Task: estimate the RPBE result for tantalum trialuminide (TaAl3) (I4/mmm, No. 139) (D022 structure, in biaxial tension in (100), equal strains in the plane, free along its normal) (remark: past the first instability in r2SCAN).
Answer: average biaxial true stress at 9% equibiaxial strain 13.9 GPa, average biaxial true stress at 10% equibiaxial strain 13.9 GPa, average biaxial true stress at 10.5% equibiaxial strain 13.7 GPa, average biaxial true stress at 11% equibiaxial strain 13.2 GPa and average biaxial true stress at 12% equibiaxial strain 7.51 GPa

Q: What does r2SCAN give for zinc(II) oxide (ZnO) (P63mc, No. 186) (wurtzite structure, in biaxial tension in (11-20), equal strains in the plane, free along its normal)?
A: The average biaxial true stress at 0.8% equibiaxial strain is 1.55 GPa, the average biaxial true stress at 2% equibiaxial strain is 3.97 GPa, the average biaxial true stress at 4% equibiaxial strain is 8.40 GPa, the average biaxial true stress at 6% equibiaxial strain is 12.9 GPa, the average biaxial true stress at 8% equibiaxial strain is 17.1 GPa and the average biaxial true stress at 10% equibiaxial strain is 20.8 GPa.